When luzonite-type In$_{0.25}$Ga$_{0.75}$P (space group P$\bar{4}$3m, cubic) is calculated with PET-OMAD-S (machine-learned potential), the E$_{mix}$ (ref. InP and GaP, both F$\bar{4}$3m) is 18.98 meV/atom.